Within transition-state theory on rev-vdW-DF2//r2SCAN+rVV10, the reaction benzotriazole → C6H4N3* + H* (by N-H scission, opening one of the surface's Si-N bonds) on a-Si3N4 with 4.3 NH2/nm² and 4.3 NH/nm² (at a gas pressure of 10 Pa, in a 1.16 nm² simulation cell) (remark: this method missed its lab check on sticking probabilities; its edge-sharing tetrahedra may be unusually reactive; one patch of a glass that a learned potential made; the slab has a lower form; with estimated vibrations) is found to have a log10 of the rate constant of the reaction from the adsorbed state in s⁻¹ (250 °C) of 9.0.